K$_{7}$RbH$_{2}$Cl$_{2}$Br$_{4}$ (space group Cm, No. 8) / HSE06 hybrid DFT / mean interatomic distance between potassium and its 6 nearest neighbouring atoms 3.217 angstrom / mean interatomic distance between rubidium and its 6 nearest neighbouring atoms 3.277 angstrom